Rb2SrMgBi2 [P-4m2]
functional: PBEsol
remark: doubtful
direction-averaged hole mass m$_{h}$ (harmonic mean): 2.069 mₑ

ZnHgTi2O6 [R3]
functional: LDA
direction-averaged hole mass m$_{h}$ (harmonic mean): 1.393 mₑ

KRbSiF$_{2}$Cl$_{4}$ [Cm, monoclinic]
functional: vdW-DF3-opt1
remark: doubtful
direction-averaged hole mass m$_{h}$ (harmonic mean): 1.325 mₑ

MgAsSe$_{3}$ [R$\bar{3}$, rhombohedral]
functional: mBEEF
direction-averaged hole mass m$_{h}$ (harmonic mean): 1.021 mₑ

Cd$_{4}$Zn$_{4}$S$_{5}$Se$_{3}$ [R3m, rhombohedral]
functional: r2SCAN
direction-averaged hole mass m$_{h}$ (harmonic mean): 0.479 mₑ

LaAlTe$_{2}$ [Pm, monoclinic]
functional: PBEsol
direction-averaged hole mass m$_{h}$ (harmonic mean): 0.126 mₑ
polycrystalline shear modulus in the Voigt-Reuss-Hill approximation: 35.15 GPa
polycrystalline Young's modulus (Hill): 86.92 GPa
Poisson's ratio (Hill): 0.236
aggregate compressional wave velocity V$_{P}$: 4.049 km/s

In$_{2}$BN$_{2}$P [Imm2, orthorhombic]
functional: MVS
direction-averaged hole mass m$_{h}$ (harmonic mean): 0.211 mₑ

NaInRuH₆ [#149]
functional: PBEsol
direction-averaged hole mass m$_{h}$ (harmonic mean): 1.785 mₑ
polycrystalline shear modulus in the Voigt-Reuss-Hill approximation: 16.35 GPa
polycrystalline Young's modulus (Hill): 43.38 GPa
elastic modulus C$_{11}$: 121.8 GPa
elastic modulus C$_{12}$: 63.65 GPa

AgGaGeSe4 [I-4]
functional: r2SCAN
direction-averaged hole mass m$_{h}$ (harmonic mean): 1.186 mₑ

BeZn$_{3}$O$_{4}$ [P$\bar{4}$m2, tetragonal]
functional: r2SCAN+D3(BJ)
direction-averaged hole mass m$_{h}$ (harmonic mean): 0.742 mₑ

ordered AlP$_{0.2}$As$_{0.8}$ [I$\bar{4}$m2, tetragonal]
functional: rev-vdW-DF2
direction-averaged hole mass m$_{h}$ (harmonic mean): 0.254 mₑ
polycrystalline shear modulus in the Voigt-Reuss-Hill approximation: 41.80 GPa
polycrystalline Young's modulus (Hill): 104.7 GPa
elastic modulus C$_{11}$: 134.4 GPa
elastic modulus C$_{12}$: 25.94 GPa

Sr$_{3}$PbO$_{4}$ [Amm2, orthorhombic]
functional: r2SCAN
direction-averaged hole mass m$_{h}$ (harmonic mean): 0.307 mₑ

Mg4Bi2AsPO12 [Amm2]
functional: r2SCAN+D3(BJ)
direction-averaged hole mass m$_{h}$ (harmonic mean): 2.403 mₑ

RbMgP [P4/nmm]
functional: LDA
direction-averaged hole mass m$_{h}$ (harmonic mean): 0.706 mₑ

Mg$_{2}$AgInSe$_{4}$ [I$\bar{4}$2m, tetragonal]
functional: EV93
direction-averaged hole mass m$_{h}$ (harmonic mean): 0.512 mₑ

PbAg$_{2}$SiS$_{3}$Se [P1, triclinic]
functional: r2SCAN
direction-averaged hole mass m$_{h}$ (harmonic mean): 0.558 mₑ